First-principles data

## Pt<sub>5</sub>NiGe<sub>2</sub>Si<sub>2</sub> [Cm, no. 8], -3% biaxial strain in the (001) plane
DFT-LDA results
a: 11.57 angstrom
cell length b: 3.228 angstrom
lattice parameter c: 7.585 angstrom
crystal density: 14.49 g/cm3
average nearest-neighbour interatomic distance: 2.407 angstrom
shortest Ni–X distance (X in the first shell): 2.325 angstrom